We ran PBEsol on polar orthorhombic (Pca21) HfO2 ((011) film at +1% biaxial strain, uniform polarization reversal through the tetragonal structure) (remark: the same calculation in r2SCAN+rVV10 missed its lab check; the tetragonal structure is no minimum here, so the path may pass by others; real films switch at far lower fields) and found that its forward-switching intrinsic E_c, from the steepest gradient of the energy–polarization path is 17.3 MV/cm and its backward intrinsic coercive field (maximum-slope estimate from the switching path) is 17.3 MV/cm. When cyclo[CCHCHCHCH] adsorbed on Si-terminated NbSi2(10-12) is calculated with rev-vdW-DF2 (remark: this method missed its lab check; the surface itself rearranges), the formation energy referenced to gas-phase CH₄ and H₂ is 5.04 eV. We ran PBEsol on the band of the O-H stretch of weakly hydrogen-bonded OH bonded to Ge (2 modes per cell) at the reacting site after the step O-H* + SiMe3(NMe2) → O-SiMe3* + HNMe2 on fully passivated Ge(100)-2×1 with one OH on each dimer atom along one side of the row and one H on each along the other (in-plane cell area of 1.3 nm²) (remark: not checked against measurements; the product may have lower forms) and found that its infrared band strength per cell for out-of-plane polarisation is 22 km/mol. We ran HSE06 on RuTaSi (space group Ima2, No. 46) (r2SCAN cell and atomic positions, with b > a > c) and found that its mean Fermi velocity v_F is 2.77 ×10⁵ m/s. We ran ωB97M-V//ωB97X-D3(BJ) on anion fragmentation (Sn(OH)₃⁻ → Sn(OH)₂ + OH⁻, gas phase) (remark: not checked against measurements) and found that its D(0 K) is 3.06 eV. We ran r2SCAN on a H–Al defect pair (Hᵢ–Al_In) in bixbyite In₂O₃ (charge state +1, at the In site with 6 O neighbors at 2.18 Å) and found that its In Bader charge (one atom, 2.9 Å from the defect center) is 1.92 e, its O Bader charge (one atom, 2.9 Å from the defect center) is -1.30 e, its O Bader charge (one atom, 3.0 Å from the defect center) is -1.40 e, its In Bader charge (mean of 2 atoms, 3.1 Å from defect centre) is 1.92 e, its O Bader charge (one atom, 3.3 Å from the defect center) is -1.28 e and its In Bader charge (one atom, 3.3 Å from the defect center) is 1.91 e. When wz-GaN:Zn,Zr with 8.33% Zn and 8.33% Zr as percentages of all cation sites ((0001) layer biaxially strained by -2%, one quasi-random Ga₄₀Zn₄Zr₄N₄₈ structure, one polar domain) is calculated with r2SCAN+rVV10 (remark: not checked against measurements), the e33 piezoelectric coefficient is 0.86 C/m², the e31 piezoelectric coefficient is -0.68 C/m², the e15 piezoelectric coefficient is -0.43 C/m² and the substrate-clamped piezoelectric coefficient (e31,f) is -0.95 C/m². We ran LAK on r2SCAN geometries on an In atom (neighbours O at 2.10, 2.11, 2.12, 2.14 and 2.23 Å; nearest metal Ga at 3.05 Å; 2.47 Å from the defect) at interstitial H (charge 0; as H on metal; nearest metals Ga at 1.9 Å, In at 2.4 Å, In at 2.5 Å, In at 2.6 Å and Ga at 2.9 Å) in amorphous 3:2:1 indium-gallium-zinc oxide (remark: a learned potential made the glass; this form is never the stable one in HSE06) and found that its integrated s spin density within the atom's PAW sphere is -0.005 electrons, its atomic p spin population (PAW sphere) is -0.005 electrons and its n_d↑ − n_d↓ in the atom's PAW sphere is 0.001 electrons. When the reaction MoO2(acac)2(g) + 1/3 HCOOH(g) → Mo(s) + 11/3 CH3CHO(g) + 3 CO(g) (acac: acetylacetonate) is calculated with RPBE//rev-vdW-DF2 (remark: this method missed its lab check, putting depositions too far uphill), the electronic contribution to the reaction energy is 5.10 eV, the reaction free energy at 200 °C with each gas at 1 bar is 0.36 eV, the reaction free energy at 300 °C with each gas at 1 bar is -0.52 eV and the reaction free energy at 400 °C with each gas at 1 bar is -1.40 eV. When an O atom (bonded to 3 Ga; 3.55 Å from the defect) (the lower in coupling of 2 such) at interstitial H (charge +1; as a hydroxyl; nearest metals Ga at 2.4 Å, Ga at 2.5 Å, Ga at 2.6 Å, Ga at 2.6 Å and Ga at 2.7 Å) in Ga₂O₃ in the amorphous state is calculated with LAK on r2SCAN geometries (remark: such values missed their lab check; a learned potential made the glass), the ¹⁷O quadrupolar coupling constant C_Q is 5.19 MHz. We ran PBEsol (partly with r2SCAN force constants) + T-matrix and Boltzmann transport on an In substitutional on Si (In_Si) in zinc-blende Ge₀.₅Si₀.₅ (ordered host, 1×10²⁰ defects per cm³ in charge state -1, at 300 K, within the RTA, excluding free-carrier scattering) (remark: the same calculation in r2SCAN missed its lab check on dopants that give free carriers; the real, disordered material conducts heat much less well) and found that its phonon frequency at 50% thermal conductivity accumulation is 1.3 THz and its mean free path below which phonons carry 50% of the heat is 510 nm. When the reaction CH3* + H* → CH2* + H2(g) (elimination from an adsorbed fragment; the group's H leaves with the other site's H) at two bonded surface atoms (Ga-CH3 and N-H) on otherwise clean GaN(101̄0) surface (A = 1.32 nm² per surface cell) is calculated with ωB97M-V//r2SCAN+rVV10 (remark: not checked against measurements), the E_a is 5.00 eV. When an As substitutional on O (As_O) in alpha-Al₂O₃ (charge +1, atom: Al with 4 O at 1.73 to 2.21 Å and 1 As at 2.21 Å, 2.2 Å from the defect) is calculated with PBEsol ΔSCF on r2SCAN geometries (remark: such values missed their lab check, which had only other elements), the ΔE_B(Al 2p) relative to the perfect crystal is -0.34 eV. When gaseous SnCl4(NH3) (name: amminetetrachlorotin) is calculated with ωB97M-V//ωB97X-D3(BJ) (remark: not checked against measurements), the IE_v is 11.03 eV, the AIE is 10.03 eV, the vertical electron affinity (VEA) is 0.82 eV, the EA (adiabatic) is 2.10 eV and the anion vertical detachment energy is 3.69 eV. We ran DD-RSH-CAM on interstitial B (Bᵢ) in cubic GaSb and found that its nearest-neighbour B–Ga distance, charge state -1 is 2.01 angstrom. When the gas-phase EI fragmentation pathway BH₂(NH₃) + e⁻ → BH(NH₃) + H⁺ + 2e⁻ is calculated with r2SCAN-D4//ωB97X-D3(BJ) (remark: not checked against measurements; a ground state's spin is unsure), the thermochemical onset at 0 K is 17.80 eV. We ran LAK on r2SCAN geometries on ZnO (space group P6_3mc) doped with 8.8×10²⁰ cm⁻³ of Al replacing 2.08% of the Zn atoms (periodic dopants in charge state q = 0, undoped lattice parameters from r2SCAN, w/o SOC) (remark: not checked against measurements) and found that its penetration of the Fermi level into the conduction band of the impurity-free host with as many electrons in a uniform positive background is 1.026 eV. We ran rev-vdW-DF2 on Hf_Mo defect 2.4 Å beneath the Si-terminated hexagonal MoSi₂(101̄1) surface and found that its z(Hf) − z(top atoms of clean surface) is -2.10 angstrom, its Δr(Hf) relative to the lattice site is 0.28 angstrom, its d_min(Hf–Si) is 2.64 angstrom, its d_min(Hf–Mo) is 2.99 angstrom, its atoms-in-molecules (AIM) charge of hafnium is 1.25 e and its largest shift in a host atom's position is 0.92 angstrom. We ran r2SCAN with semicore states on an O atom (bonded to 1 Ga and 3 Zn at 1.89 to 2.08 Å) in amorphous Ga-Zn-O with Ga:Zn = 1:1 (defect-free, melt-quenched sample 1) (remark: such values missed their lab check; a learned potential made the glass; the sign means little, as η is near 1) and found that its ¹⁷O quadrupolar coupling constant C_Q is -3.10 MHz. When initially clean Rh(100) after adsorption of 27.9 O atoms per nm² (surface area of 1.15 nm² per cell) is calculated with r2SCAN+rVV10 (remark: a rebuilt layer, which a real surface needn't reach; its electronic state is in doubt), the number of cleaved back bonds in the supercell is 68. When an O atom (bonded to 3 In and 1 Ga; 3.86 Å from the defect) at interstitial H (charge -1; as H on metal; nearest metals In at 1.8 Å, In at 2.2 Å, Zn at 2.4 Å, In at 2.5 Å and In at 3.1 Å) in amorphous 4:2:3 indium-gallium-zinc oxide is calculated with r2SCAN (remark: not checked against measurements; a learned potential made the glass; usually not the lowest form at this charge; without the cell's charged background, about 0.2 eV higher per unit of positive charge; with the core hole its sign may differ), the initial-state O 1s core-level shift (CLS) from the mean O binding energy in the defect-free film is 0.36 eV and the O 1s binding energy shift in the initial-state approximation, relative to the same atom without the defect is 0.17 eV. We ran HSE06 on r2SCAN+rVV10 geometries on perovskite (CaTiO₃)_8 containing 4 substitutional Sn at Ti positions (single SQS, relaxed to zero stress) (remark: not checked against measurements) and found that its ΔE_f w.r.t. 0.5 CaTiO₃ + 0.5 CaSnO₃ (both perovskite) is 48.9 meV per formula unit. We ran r2SCAN on an O atom (bonded to 2 In and 2 Zn; 3.56 Å from the defect) at an O vacancy holding one H (charge -1; as H on metal; the missing O was bonded to 3 Ga; nearest metals In at 1.6 Å, Zn at 1.7 Å, In at 2.6 Å, Ga at 2.7 Å and Zn at 3.9 Å) in amorphous 1:2:1 indium-gallium-zinc oxide (remark: such values missed their lab check; a learned potential made the glass; metals trap two of the electrons, and in HSE06 such forms are almost never as stable as charge +1) and found that its ¹⁷O quadrupolar coupling constant C_Q is 3.59 MHz and its η_Q is 0.09. When an O atom (neighbours Zn at 1.91 Å (which has 4 O), Zn at 1.98 Å (4 O), In at 2.10 Å (4 O); 1.74 Å from the defect) at an O vacancy (charge +2; the missing O was bonded to 2 In and 2 Zn; nearest metals In at 2.2 Å, Zn at 2.2 Å, Zn at 2.2 Å, In at 2.3 Å and Zn at 3.6 Å) in amorphous 5:1:6 indium-gallium-zinc oxide is calculated with r2SCAN with half a core hole (remark: such values missed their lab check; a learned potential made the glass; includes a lasting rearrangement of the glass), the O K-edge onset energy relative to that of the same atom in the defect-free cell is -0.32 eV and the O K-edge XAS centroid shift vs. the same atom in the defect-free structure is -0.55 eV.